Task: estimate the HSE06 ΔSCF on r²SCAN+rVV10 geometries result for a surface Hf atom (bonded to 6 O, and to N of the adsorbate; 0.6 Å below the adsorbate-free surface's top heavy atom) beside intact adsorbed HfCp(NMe2)3 on bare monoclinic HfO2(001) (coverage 0.95 per nm²) (remark: its lab check passed, but had no case like this; the surface is metastable, as it has a lower form; partly dissociated, with a bond stretched by over 18%; a bond of the surface opens; less sure for a transition metal in a compound).
Answer: Hf 4f7/2 core-level shift with respect to the substrate line -0.21 eV